formula; space group; method; remark; E_mix (ref. YRu2AsP and YFe2AsP, both I4mm) [meV per atom]
Y2FeRu3As2P2; C2; mBEEF; doubtful: it includes the strain energy of another functional's geometry; 12.76